First-principles data

Within SevenNet-l3i5 (machine-learned potential), Tl2BiAsSnS6 (P3, no. 143) is found to have a ΔE_f of -0.33 eV per atom.
Within revTPSS, MnGeSb2TeSe4 (Cm, no. 8) (remark: doubtful: it includes the strain energy of another functional's geometry) is found to have a ΔE_f of -0.22 eV per atom.
Within PBE+U, LiBiMnO4 (Imma, no. 74) is found to have a ΔE_f of -1.79 eV per atom.
Within r²SCAN, Ta5TiC6 (C2/m, no. 12) is found to have a ΔE_f of -0.81 eV per atom.
Within PBE, ordered Hf0.5Ti0.5N (P-3m1, no. 164) (remark: doubtful: it includes the strain energy of another functional's geometry) is found to have a ΔE_f of -1.42 eV per atom.
K3NaSe2O6 (P-3, no. 147) was studied in PBE (remark: doubtful: it includes the strain energy of another functional's geometry), where its ΔE_f equals -1.43 eV per atom.
MnNbAs2 (P-3m1) was studied in PBE, where its ΔE_f equals -0.43 eV per atom.
Within PBE+D3(BJ), a two-dimensional crystal of GaSe (gallium selenide) is found to have a ΔE_f of -0.52 eV per atom.
In2GaP2As (P3m1) was studied in PBE+D3(BJ), where its ΔE_f equals -0.24 eV per atom.
ordered Si0.5Sn0.5 (Fm-3m, no. 225) was studied in PBE, where its ΔE_f equals 0.35 eV per atom.
CoRh2 (Fm-3m, no. 225) was studied in SevenNet-0 (machine-learned potential), where its ΔE_f equals 0.43 eV per atom.
Within WC, In2Al2P3As (Pm, no. 6) (remark: doubtful: it includes the strain energy of another functional's geometry) is found to have a ΔE_f of -0.36 eV per atom.